Computed values

Calculations on Li₂MgAl in F4̄3m with GGA-PBE yield a calculated density of 1.48 g/cc, an E_compound − E_competing phases of 21 meV atom⁻¹, a cohesive energy (E_coh) of 2.16 eV/atom and a D(EF) of 0.30 per eV per atom.

With r2SCAN+rVV10, we obtain for KNi2O4 in R-3m a calculated density of 4.25 g/cc, an E_compound − E_competing phases of 5 meV atom⁻¹, a cohesive energy (E_coh) of 4.45 eV/atom and a D(EF) of 0.18 per eV per atom.

With r²SCAN, we obtain for RbMoS₂ in R3̄m a calculated density of 4.49 g/cc and a cohesive energy (E_coh) of 4.04 eV/atom.

Calculations on Cs₂NbOBr₅ in I4mm with r²SCAN yield a calculated density of 4.08 g/cc, an E_compound − E_competing phases of -8 meV atom⁻¹ and a cohesive energy (E_coh) of 3.73 eV/atom.